DFT results

transition-state theory on ωB97M-V//r2SCAN+rVV10 gives the reaction Mo(CO)5* + H2 → Mo(CO)4(H2)* + CO on hydroxylated monoclinic ZrO2(-111), with 4.5 bridging OH per nm², carrying the product of Mo(CO)6 → Mo(CO)5* + CO (1.33 nm² cell, gas at 10 Pa) (remark: not checked against measurements; the ligand could probably leave far faster unaided) a log10 of the site-normalized net reaction rate in s⁻¹ at 150 °C, with competing channels neglected of -5.5, a log10 of the site-normalized net reaction rate in s⁻¹ at 250 °C, with competing channels neglected of -3.5, a log10 of the site-normalized net reaction rate in s⁻¹ at 350 °C, with competing channels neglected of -2.1 and a log10 of the site-normalized net reaction rate in s⁻¹ at 450 °C, with competing channels neglected of -1.1.
r2SCAN+rVV10 predicts that Ir(111)-supported Ag5 cluster (most favorable adsorption geometry found, cluster unreacted with the surface) (remark: this method missed its lab check) has a cluster binding energy per atom vs. separated adatoms on the surface (positive = bound) of 0.16 eV, an energy cost of splitting off one atom as an isolated adatom of 0.26 eV, a per-atom energy with the bulk metal as zero of 0.05 eV, a cohesive energy per atom of the adsorbed cluster, including its bonding to the surface, vs. free atoms (positive = bound) of 3.12 eV and a dissociation energy into adsorbed 3-atom and 2-atom clusters of 0.36 eV.
optB88-vdW//rev-vdW-DF2 predicts that atomic B adlayer on Co(0001) (0.85 nm² surface supercell) (remark: not checked against measurements; the surface itself rearranges; lies above a mixture of thinner and denser layers in rev-vdW-DF2) has an average formation energy per adsorbate with respect to BH$_3$ and H$_2$ gases, 16.5 adsorbates/nm² of -0.95 eV and an average formation energy per adsorbate with respect to BH$_3$ and H$_2$ gases, 18.8 adsorbates/nm² of -0.95 eV.
PBEsol on r2SCAN+rVV10 geometries predicts that a parallel-plate capacitor of wurtzite-type Al$_{0.67}$Sc$_{0.33}$N(0001) with both Al(111) plates grounded (8 cation planes thick, ordered alloy with zigzag chains of the rarer cation, fcc Al strained to fit the film, abrupt single-domain model, with 1/3 N removed and 1/3 O added for each outermost cation at its top interface, polarized away from the top interface) (remark: the same calculation in HSE06 missed its lab check) has an electron barrier height for polarization directed away from the interface of 0.62 eV, a φ$_{Bn}$ at the interface where P points from the film into the electrode of 0.85 eV, a depth of the valence-band maximum below the electrode Fermi level (P away from the interface) of 2.22 eV and a Schottky barrier for holes Φ$_{Bp}$ (P toward the contact) of 1.99 eV.
r2SCAN+rVV10 gives wurtzite AlN with Be on 18.8% of the cation sites and compensating vacancies on 6.25% of the N sites (stress-free, one quasi-random Al39Be9N45 cell) an ε$_{11}$^S (static, ⊥ c) of 7.71 and a static dielectric constant along c at fixed strain of 9.11.
TASK predicts that interstitial O near the interface of SiO2 on Si(001) under 1.5% biaxial compression (0.1 Å into the Si from interface 1, bonded to 2 Si at charge 0, bonded to 2 Si at charge -2) (remark: one site in one model; shallow levels aren't counted) has a charge state of lowest formation energy over the whole Si band gap of 0.00 e.
RPBE gives S substituting for Ti at the (101) twin boundary in C54 TiSi2 (one solute atom per 0.80 nm², with a the shortest axis and c the longest) (remark: not checked against measurements) a change in ideal work of separation per segregant atom, Rice-Wang thermodynamic model, segregant at its most favourable site on either fracture surface (negative if embrittling) of -4.24 eV.
r2SCAN+rVV10 gives Al$_{0.75}$Sc$_{0.25}$N:As (wurtzite, 4.17% of anion sites substituted) (0 GPa, Al$_{36}$Sc$_{12}$N$_{46}$As$_2$ quasirandom supercell, single configuration, one polar domain) (remark: not checked against measurements) an elastic stiffness coefficient c11 (Voigt notation) of 316 GPa, an elastic stiffness coefficient c12 (Voigt notation) of 144 GPa, an elastic stiffness coefficient c13 (Voigt notation) of 117 GPa, an elastic stiffness coefficient c33 (Voigt notation) of 266 GPa and an elastic stiffness coefficient c44 (Voigt notation) of 97 GPa.
hybrid DFT (HSE06) predicts that one added water molecule (whole or as two hydroxyls) in amorphous In-Zn oxide (In:Zn = 1:2) (mean over sites beside voids, Fermi level at the conduction band minimum, against water vapour) (remark: a learned potential made the glass; not checked against measurements, and a related check on crystals missed; without dispersion) has a formation energy (charge 0, as two hydroxyls) of -0.83 eV and a formation energy (charge 0, as a whole molecule) of -0.15 eV.
r2SCAN+rVV10 predicts that K adatom on freestanding 1H-MoS$_2$ (monolayer) with one Mo atom substituted by Re (at the site where it adsorbs) (remark: this method missed its lab check) has an out-of-plane distance from the centre plane of the sheet of 4.03 Å.
DFT (r2SCAN) predicts that Cu (Fm-3m) (under a constant hydrostatic pressure of 8 GPa, in shear on (111) along [11-2], other stresses relaxed, stress and strain counted from the hydrostatic state) has a shear-induced dilatation at 1.4% shear strain of 0.0 %, a shear-induced dilatation at 3.5% shear strain of 0.0 %, a shear-induced dilatation at 7% shear strain of 0.1 %, a shear-induced dilatation at 10.5% shear strain of 0.1 %, a shear-induced dilatation at 11.4% shear strain of 0.2 % and a shear-induced dilatation at 12.2% shear strain of 0.2 %.
B3LYP-D4/C-PCM with no outer waters predicts that [MoO$_2$(C$_2$H$_4$NO$_2$)(OH)(H$_2$O)] in aqueous solution (distorted octahedral, singlet, ligand bound by 1 O on N and 1 carbonyl O, protonated at amide N; ligand, in any protonation state: acetohydroxamate) has a bond length from Mo to the ligand's O on N of 2.035 Å, a bond length from Mo to the ligand's carbonyl O of 2.209 Å, a bond distance between molybdenum and the oxo oxygen of 1.708 Å, a Mo–OH distance of 1.907 Å and a Mo–O distance to the aqua ligand of 2.454 Å.
DD-PBE0 predicts that N on O's site in amorphous In-Ga-Zn oxide (In:Ga:Zn = 10:1:1) (at an O site originally bonded to Ga at 1.84 Å, Ga at 1.86 Å, Zn at 1.94 Å, Fermi level at the conduction band minimum, against ½N2 and ½O2) (remark: a learned potential made the glass; not checked against measurements, and a related check on crystals missed; a single hole may be bound too weakly; one site in one model; includes a lasting rearrangement of the glass) has a formation energy in charge state 0 of 4.14 eV.
hybrid DFT (HSE06) predicts that a $\mathrm{Mg_{Ga}}$ center in beta-gallium(III) oxide (lowest formation energy configuration for each q) (remark: not checked against measurements) has a charge-state transition level (+/0) referenced to the VBM of 0.41 eV, a ∂(ε(+1/0) − E$_{VBM}$)/∂P of -11 meV/GPa and a d(E$_C$ − E$_T$)/dp, +1/0 level of 57 meV/GPa.
ωB97M-V//ωB97X-D3(BJ) gives gaseous Al(iPr)3 (name: triisopropylaluminium) a vertical ionization potential of 8.47 eV and an adiabatic ionization energy (AIE) of 7.68 eV.
RPBE//rev-vdW-DF2 predicts that RuOF4(a) → RuF4(a) + O(a) on the Ru(0001) facet (remark: the saddle has no imaginary mode on a rigid slab) has an intrinsic activation energy of the surface step, from the adsorbed reactant of 0.04 eV and an apparent activation energy relative to the gas-phase reactant of -2.94 eV.